First-principles data

DFT (r2SCAN) gives grain-boundary O in fcc Cu (Σ19 symmetric tilt, (331) plane, [1-10] axis) (1.11 nm² per solute atom) (remark: not checked against measurements) a ΔE_seg,FS from interstitial bulk Cu, minimum-energy site on either fracture surface, negative if bound of -2.15 eV.